First-principles data

We ran DFT (LDA) on 1T-SnSe2 (P-3m1) and found that its lowest Γ-point phonon frequency excluding acoustic modes (imaginary reported as negative) is 135.1 cm^-1.